* ZrMoSi2 (R-3m): SCAN formation energy -0.2 eV/atom
* AuAlH4 (Cmmm): rev-vdW-DF2 formation energy 0.2 eV/atom
* cubic BaSnO3 (Pm-3m): SCAN formation energy -2.5 eV/atom
* NbWIr2O8 (Pm): GGA-PBEsol formation energy -1.6 eV/atom
* α-Bi2O3 (P21/c): GGA-PBE (remark: doubtful: it includes the strain energy of another functional's geometry) formation energy -1.2 eV/atom; vs expt.: formation enthalpy -574 kJ/mol (monoclinic, 298 K)
* WVSe2Te2 (P-6m2): GGA-PBE (remark: doubtful: it includes the strain energy of another functional's geometry) formation energy -0.4 eV/atom
* ZrHfO4 (P21): r2SCAN meta-GGA formation energy -3.9 eV/atom
* Au2Bi (P63/mmc): GGA-PBE formation energy 0.1 eV/atom
* NaTlMnO2 (P21/c): PBE+U formation energy -1.4 eV/atom
* Cd2ZnF6 (P-3m1): DFT-LDA formation energy -2.5 eV/atom
* AuCuV2S4 (P-6m2): AM05 (remark: doubtful: it includes the strain energy of another functional's geometry) formation energy -0.6 eV/atom
* PdMn (P4/mmm): GGA-PBEsol (remark: doubtful: the run may have ended in a false, metastable or unconverged electronic or spin state) formation energy -0.2 eV/atom